Simulation summary

Calculations on cubic HgIn2S4 (100) (space group Fd-3m) with r2SCAN+rVV10 (remark: may be polar) yield a specific surface energy of 0.66 J/m2.
Calculations on trigonal Ti2SnO6 (space group P-31m) with r²SCAN yield a mass density of 5.32 g cm⁻³, an energy relative to competing phases of 45 meV atom⁻¹ and a cohesive energy of the solid of 6.07 eV per atom.
With the Boltzmann equation for a metal (on r2SCAN's electron-phonon coupling, with PBEsol's spin-orbit correction), we obtain for tetragonal Hf2Si (space group I4/mcm) an electron mean free path λ at 300 K (r2SCAN, with any SOC correction) of 10.1 nm, a phonon-limited electrical resistivity at 300 K (r2SCAN, including any spin-orbit correction) of 24.38 uOhm cm, a ρ(300 K) for 8 nm × 8 nm wire (r2SCAN, SOC-corrected where applicable) of 23.0 uOhm cm, a r2SCAN Drude scattering time τ of electrons at 300 K, including any SOC correction of 16.6 fs, a ratio of the resistivity along the least conductive direction to that along the most conductive of 2.39 and an e-ph-limited resistivity at 300 K, minimised over current direction of 14.94 uOhm cm.
Calculations on tetragonal ZnIn2SnAs4 (102) (space group I-42m) with r²SCAN yield a specific surface energy of 0.63 J/m2.
Calculations on tau-MnAl (space group P4/mmm) with r2SCAN+DMFT at 600 K with a fixed double counting, paramagnetic, with an assumed rate for phonons yield a DMFT resistivity at 600 K of 145 uOhm cm and a thermopower at 600 K from DMFT of -0.1 μV/K.
Calculations on Th2Rh2Pb (space group P4/mbm) with r²SCAN yield a mass density of 12.49 g cm⁻³, an energy relative to competing phases of -28 meV atom⁻¹, a cohesive energy of the solid of 5.99 eV per atom and a D(E_F) of 0.62 per eV per atom.
Calculations on orthorhombic Nb2Cu (space group Fmmm) with r²SCAN yield a mass density of 8.67 g cm⁻³, an energy relative to competing phases of 42 meV atom⁻¹, a cohesive energy of the solid of 5.53 eV per atom and a D(E_F) of 0.79 per eV per atom.
With r2SCAN+rVV10, we obtain for a (111)-oriented surface of cyclododecasulfur (S) a specific surface energy of 0.14 J/m2.
With r²SCAN, we obtain for tetragonal Mg2Ag6Sb (space group P42/mnm) a cell volume per atom of 18.4 A^3/atom.
Calculations on tetragonal SrBiS2F (space group P4/nmm) with the Bethe-Salpeter equation for an X-ray absorption spectrum (on r2SCAN's bands) yield a F K-edge XANES first-peak cross section (BSE) of 0.49 Mb.
With r²SCAN, we obtain for tetragonal Ag2MgGeO4 (100) (space group I-4) a specific surface energy of 1.00 J/m2.
Calculations on trigonal Mg3SeS2 (space group P-3m1) (temperature: 300) with HSE yield a maximum directional lattice thermal conductivity κ_lat at T = 300 K (BTE with HSE06 force constants) of 5.34 W/m·K, an orientation-averaged phonon thermal conductivity at 300 K excluding phonon-isotope scattering (BTE with the HSE06 hybrid functional) of 5.25 W/m·K, a four-phonon contribution to the total scattering rate of heat-carrying phonons at 300 K (HSE06) of 12 %, a κ-weighted median phonon MFP (HSE06, BTE, 300 K) of 12.5 nm, a lattice thermal conductivity along the a axis at 300 K from the Boltzmann transport equation with HSE06 of 5.34 W/m·K and a b-axis lattice thermal conductivity at 300 K (HSE06, phonon BTE) of 5.34 W/m·K.
Calculations on monoclinic Ti3BiTe (001) (space group P21/m) with r²SCAN yield a vacuum work function of 3.74 eV.
Calculations on rhombohedral La3BiS6 (space group R-3) with r²SCAN yield a K_0 of 60 GPa.
With r²SCAN, we obtain for C40 TiSi2 (space group P6222) a mass density of 4.12 g cm⁻³, an energy relative to competing phases of 38 meV atom⁻¹, a cohesive energy of the solid of 5.18 eV per atom and a D(E_F) of 0.39 per eV per atom. Experiment gives TiSi2 (Fddd) a density of 4.043 g/cm³.
Calculations on In5SnSb3Te (space group P1) with HSE yield a calculated E_gap of 0.30 eV.